First-principles data

compound	system	method	remark	total Bader charge of the gas-derived atoms at the transition state [e]	sum of the Bader charges of the atoms from the gas phase (products adsorbed) [e]
(101)-oriented α-cristobalite SiO₂ with 4.9 single surface silanol groups per square nanometer	etch step (*O)3ZrF + H2O(g) → (*O)2ZrF(OH)···*OH (H2O adding across the Zr-O back bond; Zr in place of the reacting Si atom), 1.63 nm² surface cell	r2SCAN+rVV10	charges from the smooth valence density	0.01	0.05